Computed values

Sc2Cr2C3 (C2/m), neutral C vacancy (VC), at the C-rich extreme; r2SCAN meta-GGA; formation energy 1.4 eV
TiRh2Cu (P42/mmc), neutral Ti vacancy, Ti-rich; r2SCAN meta-GGA; formation energy 4.2 eV
Ag7Cr4O16 (R-3m), neutral Ag vacancy (VAg), at the Ag-rich extreme; r2SCAN meta-GGA; formation energy 1.1 eV
Ca6Au2Si9 (Fmm2), neutral Ca vacancy (VCa), at the Ca-rich extreme; r2SCAN meta-GGA; formation energy 2.9 eV
ZnGaAlO4 (Imma), neutral O vacancy (VO), at the O-rich extreme; r2SCAN meta-GGA; formation energy 5.5 eV
K2MnBAsO6 (P21), neutral O vacancy (VO), at the O-rich extreme; r²SCAN+U; formation energy 2.6 eV
Cd2As2Te (P2221), neutral Cd vacancy (VCd), at the Cd-rich extreme; r2SCAN meta-GGA; formation energy 1.6 eV
SrLa3Sc2Ir2O12 (P1), neutral O vacancy, O-rich; r2SCAN meta-GGA; formation energy 4.2 eV
K12Hg2BiTe5 (R-3m), neutral Te vacancy (VTe), at the Te-rich extreme; r²SCAN+rVV10; formation energy 3.9 eV
Hf2Sb (Pnnm), neutral Hf vacancy, Hf-rich; r2SCAN meta-GGA; formation energy 1.7 eV
GeNb2Te4 (P21/c), neutral Ge vacancy (VGe), at the Ge-rich extreme; r²SCAN+rVV10; formation energy 1.6 eV
SrV11As8O35 (P4), neutral As vacancy (Vac_As), at the As-rich extreme; r²SCAN+U; formation energy 2.0 eV
NaCa3Mn4HSi8O23 (P1), neutral Si vacancy (VSi), at the Si-rich extreme; r²SCAN+U; formation energy 1.7 eV
Zr36Cd18N19 (Amm2), neutral N vacancy (VN), at the N-rich extreme; r2SCAN meta-GGA; formation energy 1.9 eV
Lu2Zn4ThO4S5 (I-4m2), neutral O vacancy (VO), at the O-rich extreme; r2SCAN meta-GGA; formation energy 7.0 eV
MgCr2N3 (P-3m1), neutral N vacancy, N-rich; r2SCAN meta-GGA; formation energy 0.9 eV
CsRbCuAs (Pmn21), neutral Cu vacancy (VCu), at the Cu-rich extreme; r2SCAN meta-GGA; formation energy 0.4 eV
La2NiHfO6 (P21/c), neutral O vacancy (VO), at the O-rich extreme; r²SCAN+U; formation energy 6.4 eV
MnNi3Al4 (P4/mmm), neutral Mn vacancy, Mn-rich; r2SCAN meta-GGA; formation energy 1.2 eV
MnRh2Ga3 (P-3m1), neutral Mn vacancy (VMn), at the Mn-rich extreme; r2SCAN meta-GGA; formation energy -0.6 eV
Mg2NiIr2Si (Cmcm), neutral Mg vacancy (VMg), at the Mg-rich extreme; r2SCAN meta-GGA; formation energy 2.4 eV
MgV2Si4O10(OH)F (P1), neutral Si vacancy (Vac_Si), at the Si-rich extreme; r²SCAN+U; formation energy 4.8 eV
Ba3Ir2Ga3 (Cmcm), neutral Ga vacancy (VGa), at the Ga-rich extreme; r2SCAN meta-GGA; formation energy 1.5 eV
FeAlGe (I4mm), neutral Fe vacancy (VFe), at the Fe-rich extreme; r2SCAN meta-GGA; formation energy 1.5 eV